{"formula": "gaseous NbO(OMe)3⁺", "case": "doublet, cation of: trimethoxooxoniobium", "xc": "ωB97X-D3(BJ)", "length of the shortest bond between central Nb and ligand O [Å]": 1.809, "center-to-ligand d_max(Nb–O) [Å]": 1.904, "smallest ∠(O–Nb–O) [deg]": 103, "largest ∠O–Nb–O [deg]": 113}